{"compound": "the reaction [CH3][N]1[Si]2[N]([CH3])[C]12[CH3]* → cyclo[C(CH3)N(CH3)SiN(CH3)]* on Ru(10-11)", "method": "harmonic transition-state theory on optB88-vdW//rev-vdW-DF2", "remark": "the same calculation in rev-vdW-DF2 missed its lab check on barriers; the barrier may be far too high, as the path may not begin at the reactant's lowest pose; further bonds break past the saddle", "300 °C reverse rate constant, log10(k/s⁻¹)": 8.5}
{"compound": "the reaction CH3OH* → CH3* + OH* on Mo(110) precovered with 7.1 F per nm²", "system": "1.12 nm² cell", "method": "harmonic transition-state theory on optB88-vdW//rev-vdW-DF2", "remark": "the same calculation in rev-vdW-DF2 missed its lab check on clean surfaces' barriers; the layer rearranges into a higher form than its reference, and a lower one may exist; the barrier may be too high, as the path starts above the reactants' lowest state", "log10 of the reverse rate coefficient in s⁻¹ per surface site at 300 °C, for unit coverages of the reacting species": -6.9}
{"compound": "I atom transfer from adsorbed SiI3 to the Si-terminated (112) surface of tetragonal MoSi2, leaving SiI2*", "method": "harmonic transition-state theory on RPBE//rev-vdW-DF2", "remark": "a pose with a barely broken bond is lower", "log10 of the reverse rate coefficient in s⁻¹ per surface site at 300 °C, for unit coverages of the reacting species": 6.0}
{"compound": "CH2C(ads) → CH2(ads) + C(ads) on mixed-terminated (Al/Co) CoAl(110)", "method": "harmonic transition-state theory on rev-vdW-DF2", "remark": "this method missed its lab check on barriers; a lower minimum than the products' lies just after the saddle", "log10 of the reverse rate coefficient in s⁻¹ per surface site at 300 °C, for unit coverages of the reacting species": 1.1}
{"compound": "reaction Ti(cyclo[CCHCHCHCH])(Cp)* → Ti(Cp)* + cyclo[CCHCHCHCH]* on Si-terminated C54-TiSi2(111)", "method": "harmonic transition-state theory on optB88-vdW//rev-vdW-DF2", "remark": "the same calculation in rev-vdW-DF2 missed its lab check on barriers; the surface itself rearranges", "log10 of the reverse rate coefficient in s⁻¹ per surface site at 300 °C, for unit coverages of the reacting species": 3.9}
{"compound": "the reaction Rh(C2H5)F5* → RhF5* + C2H5* on Rh(111)", "method": "harmonic transition-state theory on r2SCAN+rVV10//rev-vdW-DF2", "remark": "the same calculation in rev-vdW-DF2 missed its lab check on barriers; may be too high, as its change with spin is borrowed; a much lower path may exist; the slab's lower magnetic state isn't used", "log10 of the reverse rate coefficient in s⁻¹ per surface site at 300 °C, for unit coverages of the reacting species": -4.2}
{"compound": "breakdown of SiH3SiH2 already adsorbed on Co/Si-terminated CoSi2(110) into SiH3* and SiH2*", "method": "harmonic transition-state theory on optB88-vdW//rev-vdW-DF2", "remark": "the same calculation in rev-vdW-DF2 missed its lab check on barriers; the barrier may be far too high, as the path may not begin at the reactant's lowest pose; an earlier saddle may be higher", "log10 of the reverse rate coefficient in s⁻¹ per surface site at 300 °C, for unit coverages of the reacting species": 8.2}
{"compound": "the reaction CH2C(CH)N* → CH2CCH* + N* on Al-terminated θ-CuAl2(001)", "method": "harmonic transition-state theory on RPBE//rev-vdW-DF2", "log10 of the reverse rate coefficient in s⁻¹ per surface site at 300 °C, for unit coverages of the reacting species": -3.8}